## YPdZn (Pnma), r2SCAN structure, axes b < a < c
r²SCAN + Boltzmann transport with a constant mean free path results
remark: this method missed its lab check; so anisotropic that a polycrystal's value can lie far from the mean
initial slope dρ_H/dB of the ordinary Hall resistivity for B ∥ a at 295 K (negative if electron-like): 2.00 ×10⁻¹⁰ m³/C
ordinary low-field Hall coefficient RH for B ∥ b at 295 K (negative for electrons): 1.72 ×10⁻¹⁰ m³/C
initial slope dρ_H/dB of the ordinary Hall resistivity at 295 K for B ∥ c (negative if electron-like): 2.54 ×10⁻¹⁰ m³/C
directionally averaged low-field Hall coefficient R0 at T = 295 K: 2.09 ×10⁻¹⁰ m³/C

## Nb2CAs MAX phase (P63/mmc), r2SCAN structure
LAK + Boltzmann transport with a constant relaxation time results
remark: the same calculation in r2SCAN missed its lab check on Hall coefficients for a constant mean free path
initial slope dρ_H/dB of the ordinary Hall resistivity for B ∥ a at 295 K (negative if electron-like): -1.44 ×10⁻¹⁰ m³/C
initial slope dρ_H/dB of the ordinary Hall resistivity at 295 K for B ∥ c (negative if electron-like): -1.51 ×10⁻¹⁰ m³/C
directionally averaged low-field Hall coefficient R0 at T = 295 K: -1.46 ×10⁻¹⁰ m³/C

## LaRhSi3 (I4mm, tetragonal), crystal structure from r2SCAN
r²SCAN+SOC + Boltzmann transport with a constant relaxation time results
remark: the same calculation in r2SCAN missed its lab check on Hall coefficients for a constant mean free path
initial slope dρ_H/dB of the ordinary Hall resistivity for B ∥ a at 295 K (negative if electron-like): 1.21 ×10⁻¹⁰ m³/C
initial slope dρ_H/dB of the ordinary Hall resistivity at 295 K for B ∥ c (negative if electron-like): 3.80 ×10⁻¹⁰ m³/C
directionally averaged low-field Hall coefficient R0 at T = 295 K: 2.08 ×10⁻¹⁰ m³/C

## Mg2Cu (Fddd), r2SCAN structure, axes a < b < c
LAK + Boltzmann transport with a constant mean free path results
remark: the same calculation in r2SCAN missed its lab check
initial slope dρ_H/dB of the ordinary Hall resistivity for B ∥ a at 295 K (negative if electron-like): 1.23 ×10⁻¹⁰ m³/C
ordinary low-field Hall coefficient RH for B ∥ b at 295 K (negative for electrons): 1.53 ×10⁻¹⁰ m³/C
initial slope dρ_H/dB of the ordinary Hall resistivity at 295 K for B ∥ c (negative if electron-like): -3.88 ×10⁻¹⁰ m³/C
directionally averaged low-field Hall coefficient R0 at T = 295 K: -0.371 ×10⁻¹⁰ m³/C

## La2TeI2 (R-3m, rhombohedral), crystal structure from r2SCAN
r²SCAN + Boltzmann transport with a constant relaxation time results
remark: this method missed its lab check on Hall coefficients for a constant mean free path; without dispersion, so weakly bound layers or chains may lie too far apart; the mean Hall coefficient's sign depends on the scattering that is assumed; so anisotropic that a polycrystal's value can lie far from the mean; numerically unsure, as it hardly conducts in one direction
initial slope dρ_H/dB of the ordinary Hall resistivity for B ∥ a at 295 K (negative if electron-like): 7.08 ×10⁻¹⁰ m³/C
initial slope dρ_H/dB of the ordinary Hall resistivity at 295 K for B ∥ c (negative if electron-like): -0.804 ×10⁻¹⁰ m³/C
directionally averaged low-field Hall coefficient R0 at T = 295 K: 4.45 ×10⁻¹⁰ m³/C

## La2B3Cl (P-6m2, hexagonal), crystal structure from r2SCAN
LAK + Boltzmann transport with a constant relaxation time results
remark: the same calculation in r2SCAN missed its lab check on Hall coefficients for a constant mean free path; the mean Hall coefficient's sign depends on the scattering that is assumed
initial slope dρ_H/dB of the ordinary Hall resistivity for B ∥ a at 295 K (negative if electron-like): 6.50 ×10⁻¹⁰ m³/C
initial slope dρ_H/dB of the ordinary Hall resistivity at 295 K for B ∥ c (negative if electron-like): 34.2 ×10⁻¹⁰ m³/C
directionally averaged low-field Hall coefficient R0 at T = 295 K: 15.7 ×10⁻¹⁰ m³/C

## Ni2TiSn (Fm-3m, cubic), crystal structure from r2SCAN
r²SCAN + Boltzmann transport with a constant mean free path results
remark: this method missed its lab check; the lattice has imaginary phonons at 295 K in one or more functionals
ordinary Hall effect (OHE) coefficient at 295 K (weak field, negative for electrons): 2.99 ×10⁻¹⁰ m³/C

## half-Heusler MgCuSn
r²SCAN + Boltzmann transport with electron-phonon scattering results
remark: this method missed its lab check on Hall coefficients for a constant mean free path
ordinary Hall effect (OHE) coefficient at 295 K (weak field, negative for electrons): 2.02 ×10⁻¹⁰ m³/C
lattice-scattering-limited Hall mobility at 295 K: 35 cm2/V·s

## HfRhGe (P-62m, hexagonal), crystal structure from r2SCAN
PBEsol + Boltzmann transport with a constant mean free path results
remark: the same calculation in r2SCAN missed its lab check
initial slope dρ_H/dB of the ordinary Hall resistivity for B ∥ a at 295 K (negative if electron-like): 1.91 ×10⁻¹⁰ m³/C
initial slope dρ_H/dB of the ordinary Hall resistivity at 295 K for B ∥ c (negative if electron-like): 3.14 ×10⁻¹⁰ m³/C
directionally averaged low-field Hall coefficient R0 at T = 295 K: 2.32 ×10⁻¹⁰ m³/C

## HfNi3 (R-3m), r2SCAN structure
LAK + Boltzmann transport with a constant mean free path results
remark: the same calculation in r2SCAN missed its lab check; the mean Hall coefficient's sign depends on the scattering that is assumed; so anisotropic that a polycrystal's value can lie far from the mean
initial slope dρ_H/dB of the ordinary Hall resistivity for B ∥ a at 295 K (negative if electron-like): -12.4 ×10⁻¹⁰ m³/C
initial slope dρ_H/dB of the ordinary Hall resistivity at 295 K for B ∥ c (negative if electron-like): 20.2 ×10⁻¹⁰ m³/C
directionally averaged low-field Hall coefficient R0 at T = 295 K: -1.51 ×10⁻¹⁰ m³/C

## LiCu2P2 (I4/mmm), r2SCAN structure
r²SCAN + Boltzmann transport with a constant mean free path results
remark: this method missed its lab check
initial slope dρ_H/dB of the ordinary Hall resistivity for B ∥ a at 295 K (negative if electron-like): 2.65 ×10⁻¹⁰ m³/C
initial slope dρ_H/dB of the ordinary Hall resistivity at 295 K for B ∥ c (negative if electron-like): 1.55 ×10⁻¹⁰ m³/C
directionally averaged low-field Hall coefficient R0 at T = 295 K: 2.28 ×10⁻¹⁰ m³/C

## Hf3Ir5B2 (P4/mbm, tetragonal), crystal structure from r2SCAN
r²SCAN + Boltzmann transport with a constant relaxation time results
remark: this method missed its lab check on Hall coefficients for a constant mean free path; a component's sign depends on the scattering that is assumed; so anisotropic that a polycrystal's value can lie far from the mean; numerically unsure, as it hardly conducts in one direction
initial slope dρ_H/dB of the ordinary Hall resistivity for B ∥ a at 295 K (negative if electron-like): 1.77 ×10⁻¹⁰ m³/C
initial slope dρ_H/dB of the ordinary Hall resistivity at 295 K for B ∥ c (negative if electron-like): -73.4 ×10⁻¹⁰ m³/C
directionally averaged low-field Hall coefficient R0 at T = 295 K: -23.3 ×10⁻¹⁰ m³/C